Simulation summary

Compound  Symmetry  Case  Functional  Remark  Result
excess Y atom in non-crystalline Si$_{3}$N$_{4}$  -  total charge +3, E$_{F}$ halfway between the band edges, sample mean over cells with the metal at each cell's lowest-energy site  PBEsol on r2SCAN geometries  not checked against measurements; a learned potential made the glass; the guest binds to a flaw of the glass in some cells; the glass settled further in some cells  solution energy (against bulk Y) -0.23 eV; solution energy (against a free Y atom) -4.84 eV
interstitial Cd atom in amorphous hydrogenated silicon carbonitride, a-SiCN:H, containing 39 at.% H  -  total charge +2, E$_{F}$ halfway between the band edges, sample mean over cells with the metal at each cell's lowest-energy site  DD-PBE0 on r2SCAN geometries  not checked against measurements; the glass is a bond-switching model; the glass settled further in some cells  solution energy (against a free Cd atom) 2.32 eV
WN (tungsten nitride)  Pm-3m  Cu substitutional on N, rich limits from the elemental reference phases or the onset of spontaneous vacancy formation, neglecting secondary compound phases  optB86b-vdW on r2SCAN geometries  not checked against measurements  solution energy (W-rich, Cu from bulk Cu) 2.39 eV; solution energy (N-rich, Cu from bulk Cu) 3.48 eV
Ti$_{5}$Si$_{3}$ (titanium silicide)  P6$_{3}$/mcm  Pt substitutional on Ti, energetically preferred site among the inequivalent ones  optB86b-vdW on r2SCAN geometries  not checked against measurements; a lower electronic state may exist  solution energy (against bulk Pt and bulk Ti) 0.41 eV
excess Ni atom in non-crystalline Al$_{2}$O$_{3}$  -  total charge +3, E$_{F}$ halfway between the band edges, sample mean over cells with the metal at each cell's lowest-energy site  PBEsol on r2SCAN geometries  not checked against measurements; a learned potential made the glass; charge or spin leaves the guest in some cells; the glass settled further in some cells; this method may prefer other sites  solution energy (against bulk Ni) 4.56 eV; solution energy (against a free Ni atom) -0.90 eV
Nb  Im-3m  one nitrogen atom captured by a single vacancy, N neighboring 6 Nb, incl. vacancy formation, μ_N from N$_{2}$(g)  DFT (r2SCAN)  not checked against measurements  solution energy (without zero-point energy) -0.29 eV; solution energy (with zero-point energy) -0.28 eV
silicon oxycarbide (amorphous, 9 at% C, 0 at% H, model formula Si$_{42}$C$_{10}$O$_{64}$)  -  one CO2 molecule, most stable location in one simulation box, center-to-nearest-atom distance in undisturbed glass: 2.9 Å, shortest contact: C···O 2.88 Å  PBE0-D3(BJ) on r2SCAN+rVV10 geometries  not checked against measurements; the glass is a bond-switching model; for the intact gas, which may also react with the glass  solution energy (from the free gas, negative if bound) -0.47 eV
non-crystalline SiBCN with 8 atom % H (represented by Si$_{28}$B$_{24}$N$_{54}$C$_{8}$H$_{10}$)  -  one triplet O2 molecule, most stable location in one simulation box, center-to-nearest-atom distance in undisturbed glass: 2.52 Å, shortest contact: O···H 2.30 Å  r2SCAN on r2SCAN+rVV10 geometries  not checked against measurements; the glass is a bond-switching model; the search can miss sites where the gas takes an electron or reacts  solution energy (from the free gas, negative if bound) -0.01 eV
Ni$_{3}$Si (nickel silicide)  Pm-3m  carbon trapped by the nickel vacancy, 5-fold Ni-coordinated C, relative to the defect-free host, chemical potentials of diamond and pure Ni  RPBE on rescaled r2SCAN geometries  not checked against measurements  solution energy (without zero-point energy) 2.40 eV
CoSi2  Fm-3m  Ge on Co's site  RPBE on r2SCAN geometries  not checked against measurements  solution energy (against bulk Ge and bulk Co) 2.33 eV
NiSi  Pnma  Co on Si's site, rich limits set by the pure elements or spontaneous vacancies, ignoring other compounds  optB86b-vdW on r2SCAN geometries  not checked against measurements  solution energy (Ni-rich, Co from bulk Co) 0.83 eV; solution energy (Si-rich, Co from bulk Co) 1.81 eV
NbB$_{2}$ (niobium boride)  P6/mmm  Ru substitutional on B  optB86b-vdW on r2SCAN geometries  not checked against measurements  solution energy (against bulk Ru and bulk B) 2.78 eV
excess Ru atom in non-crystalline ZrO$_{2}$  -  total charge -1, E$_{F}$ halfway between the band edges, sample mean over cells with the metal at each cell's lowest-energy site  DFT (r2SCAN)  not checked against measurements; a learned potential made the glass  solution energy (against bulk Ru) 4.43 eV; solution energy (against a free Ru atom) -1.84 eV
excess Li atom in non-crystalline SnO$_{2}$  -  total charge +1, E$_{F}$ halfway between the band edges, sample mean over cells with the metal at each cell's lowest-energy site  DFT (r2SCAN)  not checked against measurements; a learned potential made the glass  solution energy (against bulk Li) -4.39 eV; solution energy (against a free Li atom) -5.97 eV
Pd2Si  P-62m  interstitial N, most stable site, N next to 2 Si, N taken from N2 gas  RPBE on rescaled r2SCAN geometries  not checked against measurements  solution energy (without zero-point energy) 2.23 eV; solution energy (with zero-point energy from r2SCAN) 2.22 eV
an extra Ca atom in amorphous SiOₓ with x = 1.5  -  charge +2, Fermi level at mid-gap, mean over cells' lowest sites  HSE06 on r2SCAN geometries  not checked against measurements; the glass is a bond-switching model; the glass settled further in some cells  solution energy (against a free Ca atom) -1.93 eV
AlN glass  -  one H2 molecule, most stable location in one simulation box, center-to-nearest-atom distance in undisturbed glass: 1.98 Å, shortest contact: H···Al 1.95 Å  rev-vdW-DF2 on r2SCAN+rVV10 geometries  not checked against measurements; a learned potential made the glass; for the intact gas, which may also react with the glass  solution energy (from the free gas, negative if bound) 0.69 eV
excess Cu atom in non-crystalline Ge$_{2}$As$_{3}$Se$_{5}$  -  total charge +2, E$_{F}$ halfway between the band edges, sample mean over cells with the metal at each cell's lowest-energy site  DD-PBE0 on r2SCAN geometries  not checked against measurements; a learned potential made the glass; the guest binds to a flaw of the glass in some cells; charge or spin leaves the guest in some cells  solution energy (against a free Cu atom) -2.24 eV
TiSi$_{2}$ (titanium silicide)  Cmcm  F interstitial defect, preferred site, F from HF with H$_{2}$ evolution  r2SCAN+rVV10 on rescaled r2SCAN geometries  not checked against measurements  solution energy (without zero-point energy) 3.13 eV; solution energy (with zero-point energy from r2SCAN) 3.09 eV
Ta$_{2}$O$_{5}$ glass  -  one H2 molecule, most stable location in one simulation box, center-to-nearest-atom distance in undisturbed glass: 2.4 Å, shortest contact: H···O 2.21 Å  r2SCAN+rVV10  not checked against measurements; a learned potential made the glass  solution energy (from the free gas, negative if bound) 0.04 eV; zero-point correction to the solution energy 0.12 eV
TiN (titanium nitride)  Fm-3m  Co interstitial defect  optB86b-vdW on r2SCAN geometries  not checked against measurements  solution energy (against bulk Co) 5.87 eV
intermetallic RuAl  Pm-3m  fluorine trapped by the aluminum vacancy, F coordination: 2 Al + 2 Ru, one Ru shifted from Ru site to Al site, includes vacancy creation, reference states: gaseous F$_{2}$ for F, pure element for removed Al  DFT (r2SCAN)  not checked against measurements  solution energy (without zero-point energy) 1.67 eV; solution energy (with zero-point energy) 1.68 eV
intermetallic RhAl  Pm-3m  hydrogen trapped by the aluminum vacancy, 2 Rh and 1 Al around the H atom, energy to form the vacancy counted, H$_{2}$ gas as the H source, removed Al placed in a pure Al reservoir  DFT (r2SCAN)  not checked against measurements  solution energy (without zero-point energy) 2.49 eV; solution energy (with zero-point energy) 2.52 eV
excess Ru atom in non-crystalline Ru$_{50}$Ta$_{50}$  -  seeded in the largest open-volume sites and relaxed, site-averaged  RPBE on r2SCAN geometries  not checked against measurements; a learned potential made the glass  solution energy (against bulk Ru) 0.29 eV; solution energy at the easiest hop's saddle (against bulk Ru) 1.34 eV
intermetallic TiAl  P4/mmm  phosphorus trapped by the aluminum vacancy, P coordinated by 8 Ti and 4 Al, vacancy formation energy included, P from PH$_{3}$ releasing H$_{2}$, removed Al referenced to elemental Al  PBEsol on rescaled r2SCAN geometries  not checked against measurements; run without spin, though r2SCAN would give the crystal moments  solution energy (without zero-point energy) -0.79 eV; solution energy (with zero-point energy from r2SCAN) -0.99 eV
an extra K atom in amorphous AlN  -  charge +1, Fermi level at mid-gap, mean over cells' lowest sites  r2SCAN+rVV10 on r2SCAN geometries  not checked against measurements; a learned potential made the glass; the glass settled further in some cells  solution energy (against bulk K) 0.86 eV; solution energy (against a free K atom) -0.06 eV
Si$_{4}$O$_{5}$N$_{2}$ glass  -  one Xe atom, most stable location in one simulation box, center-to-nearest-atom distance in undisturbed glass: 3.17 Å, shortest contact: Xe···O 3.25 Å  PBE0-D3(BJ) on r2SCAN+rVV10 geometries  not checked against measurements; a learned potential made the glass  solution energy (from the free gas, negative if bound) -0.25 eV
intermetallic CuAl$_{2}$  I4/mcm  carbon trapped by the aluminum vacancy, 4-fold Al-coordinated C, relative to the defect-free host, chemical potentials of diamond and pure Al  DFT (r2SCAN)  not checked against measurements  solution energy (without zero-point energy) 2.22 eV
an extra In atom in organosilicate glass (SiCOH) with one methyl group to three Si  -  charge +2, Fermi level at mid-gap, mean over cells' lowest sites  DFT (r2SCAN)  not checked against measurements; the glass is a bond-switching model  solution energy (against bulk In) 4.32 eV; solution energy (against a free In atom) 1.92 eV
Nb$_{2}$N (niobium nitride)  P-31m  Ru substitutional on Nb, rich limits from the elemental reference phases or the onset of spontaneous vacancy formation, neglecting secondary compound phases  DFT (r2SCAN)  not checked against measurements  solution energy (Nb-rich, Ru from bulk Ru) 2.16 eV; solution energy (N-rich, Ru from bulk Ru) 0.58 eV
excess Ga atom in non-crystalline AlN  -  charge state q = 0, lowest-energy site per supercell, averaged over supercells  HSE06 on r2SCAN geometries  not checked against measurements; a learned potential made the glass; charge or spin leaves the guest in some cells  solution energy (against a free Ga atom) -0.66 eV
intermetallic Mo$_{3}$Al  Pm-3n  chlorine trapped by the aluminum vacancy, Cl neighboring 11 Mo, incl. Al vacancy formation, μ_Cl from Cl$_{2}$(g), μ_Al from pure Al  DFT (r2SCAN)  not checked against measurements  solution energy (without zero-point energy) 4.58 eV; solution energy (with zero-point energy) 4.59 eV